Computed values

Within DD-PBE0 on HSE06 geometries, the S_O-Ta_Hf complex in monoclinic hafnium oxide (space group P2_1/c) (charge 0, spin 1/2, on the O site with 3 Hf at a mean 2.08 Å, about C1 symmetry, nucleus: O with 1 Ta at 2.11 Å and 3 Hf at 2.14 to 2.25 Å, 2.11 Å from the atom with the most spin) is found to have an a_iso(¹⁷O) of -0.91 MHz, an axial component of the ¹⁷O hyperfine tensor, (A∥ − A_iso)/2 of -6.66 MHz and a Voronoi spin population of the atom of 0.057 electrons.
Within binary-encounter-Bethe (BEB) theory on G0W0 levels//ωB97X-D3(BJ), gaseous BMe2(NHtBu) (name: (tert-butylamino)dimethylborane) (remark: not checked against measurements) is found to have a 10 eV total electron ionisation (EI) cross-section of 0.0497 Å², a 12 eV total electron ionisation (EI) cross-section of 0.472 Å², a 15 eV total electron ionisation (EI) cross-section of 2.55 Å², a 20 eV total electron ionisation (EI) cross-section of 7.78 Å², a 30 eV total electron ionisation (EI) cross-section of 15.3 Å² and a 50 eV total electron ionisation (EI) cross-section of 21.4 Å².
Within harmonic transition-state theory on rev-vdW-DF2, bond scission in AlH(CH3)2* to give AlH(CH3)* and CH3* on Al-terminated Al3Ta(110) with a pre-existing Br adlayer of 7.2 atoms per nm² (simulation cell of 1.4 nm² in the surface plane) (remark: this method missed its lab check on clean surfaces' barriers; the surface itself rearranges; the layer rearranges into a lower form than its reference; the layer has a lower arrangement that the search missed; counts from the reactant's rearranged layer; the top may be too high, as its layer is in a higher form than the reactant's; may include a further rebuilding of the surface) is found to have a log10(k_f/s⁻¹) at 200 °C of 5.3, a log10(k_f/s⁻¹) at 300 °C of 6.4 and a log10(k_f/s⁻¹) at 400 °C of 7.1.
Within ωB97X-D3(BJ), the transition state for the insertion reaction GeCl4 + GeH2 → GeH2ClGeCl3 in the gas phase (on the singlet potential energy surface) is found to have an imaginary-mode wavenumber (magnitude) of 88 cm-1 and a sum of Hirshfeld charges on the atoms of the first reactant of 0.04 e.